DFT results

crystal	space group	method	formation energy per atom [eV atom⁻¹]
Ca3AsBrCl2	P4/mmm, #123	BEEF-vdW	-2.07
MoReP2	P63/mmc, #194	DFT (LDA)	-0.48